{"compound": "(103̄) Zr₉O₂N₄ surface", "space_group": "C2/m, no. 12", "method": "r2SCAN", "surface energy [J/m2]": 1.58}
{"compound": "monoclinic InGaO₃", "space_group": "C2/m, no. 12", "method": "HSE06", "computed least direct gap [eV]": 3.57, "lab value": "band gap 3.3 eV (β-Ga2O3 type, approximate)"}
{"compound": "ordered AlSb₀.₅As₀.₅", "space_group": "P4̄m2, no. 115", "method": "r²SCAN+rVV10", "bulk modulus [GPa]": 66}
{"compound": "(112̄0) ZnSbO₃ surface", "space_group": "R3, no. 146", "method": "r²SCAN+rVV10", "remark": "from the mean of two faces 0.6 eV apart", "semilocal electron affinity [eV]": 4.26, "semilocal ionisation energy [eV]": 5.79}
{"compound": "Zn17MnW18N36", "space_group": "P-3m1", "system": "(0001) surface", "method": "r2SCAN", "remark": "may be polar", "surface energy [J/m2]": 1.74}
{"compound": "(010) Ca₂AuGa₅ surface", "space_group": "Cmcm, no. 63", "method": "r2SCAN", "remark": "on (010), next to Ca and Ga", "barrier to splitting adsorbed H2 in r2SCAN [eV]": 0.61, "barrier to splitting gaseous H2 in r2SCAN [eV]": 0.488, "energy of H2's fragments side by side in r2SCAN [eV]": 0.03, "transition-state energy for splitting H2 in r2SCAN [eV]": 0.49}
{"compound": "(010) AgHgGaS₃ surface", "space_group": "Cm, no. 8", "method": "r2SCAN", "surface energy [J/m2]": 0.27}
{"compound": "La3BiCu2O8", "space_group": "Amm2", "system": "(111) surface", "method": "r2SCAN", "surface energy [J/m2]": 0.93}
{"compound": "AgZnGaTe₃", "space_group": "I4̄2d, no. 122", "method": "r2SCAN", "density [g/cm³]": 5.78, "energy above competing phases [meV/atom]": 10, "cohesive energy [eV/atom]": 2.74}
{"compound": "Ba8SnGe7O24", "space_group": "P1", "method": "a fit to the RPA's screening (on r²SCAN's bands)", "inverse range of the screening [Å⁻¹]": 1.32}
{"compound": "Ni₅Ir", "space_group": "C2/m, no. 12", "method": "r²SCAN+rVV10", "net moment [μB/atom]": 0.81}
{"compound": "Zr4CN", "space_group": "I41md", "method": "r2SCAN", "density [g/cm³]": 6.50, "energy above competing phases [meV/atom]": 33, "cohesive energy [eV/atom]": 6.90, "states at Fermi level [per eV per atom]": 0.62}
{"compound": "Hg₂OS", "space_group": "I4̄2d, no. 122", "method": "r2SCAN", "volume [Å³/atom]": 21.4}
{"compound": "K6OI4", "space_group": "R-3c", "method": "DD-r²SCANH with spin-orbit coupling", "excess of the least direct gap over the band gap by DD-r2SCANH [eV]": 0.00}
{"compound": "(113̄) Y₂NiRuO₆ surface", "space_group": "P2₁/c, no. 14", "method": "r2SCAN", "surface energy [J/m2]": 1.47}
{"compound": "La2Mn3ZnGe4", "space_group": "P-4m2", "method": "r2SCAN", "energy of formation [eV/atom]": -0.63}
{"compound": "Ba24Ge7O36(PO4)", "space_group": "I-4m2", "method": "r²SCANh", "computed band gap [eV]": 0.00}
{"compound": "CsSnIO₆", "space_group": "P312, no. 149", "method": "r²SCAN+rVV10", "volume [Å³/atom]": 18.1}
{"compound": "Sc₂MoO₆", "space_group": "P321, no. 150", "method": "r2SCAN", "density [g/cm³]": 4.47, "energy above competing phases [meV/atom]": 34, "cohesive energy [eV/atom]": 6.49}
{"compound": "Sr6PbO8", "space_group": "Fm-3m", "method": "HSE06", "computed band gap [eV]": 2.95}
{"compound": "Ni₁₅PdAl₄", "space_group": "P4/mmm, no. 123", "method": "r2SCAN", "volume [Å³/atom]": 11.1}
{"compound": "wurtz-stannite Ag₂CdGeS₄", "method": "an optimally tuned hybrid (PBE-based)", "tuned share of exact exchange at short range [%]": 26.5, "spread of the Wannier function that it's tuned on [Å²]": 2.19}
{"compound": "As3Te4", "space_group": "R-3m", "method": "r²SCAN+rVV10", "volume [Å³/atom]": 26.8}
{"compound": "Mn₂Al₂B", "space_group": "Cmcm, no. 63", "method": "r2SCAN", "energy of formation [eV/atom]": -0.29}